With r²SCAN+rVV10, we obtain for a surface Ti atom (bonded to 8 Si, and to N of the adsorbate; level with the adsorbate-free surface's top heavy atom) beside intact adsorbed NH3 on bare, unpassivated (001) surface of the C54 polymorph of TiSi2 (adsorption density 0.64 nm⁻²) (remark: the thin slab distorts; the surface is metastable, as it has a lower form) a distance from Ti to its nearest bonded Si neighbour of 2.57 angstrom, a maximum bond distance r_max(Ti–Si) of 2.92 angstrom and a r(Ti_surf–N_ads) of 2.24 angstrom.